How well do first-principles methods describe MnTeO3 (Pnma)?

Néel temperature. Calculations give 47 K with r2SCAN+U. Experiment gives 61 K (orthorhombic high-pressure form, MnSeO3 type).

Curie-Weiss temperature. Calculations give -72 K with r2SCAN+U. Experiment gives -130 K (orthorhombic high-pressure form, MnSeO3 type).